Simulation summary

Sr2HfSnO6 in C2/m was studied in DFT-PBEsol, where its elastic Debye temperature equals 472.1 K.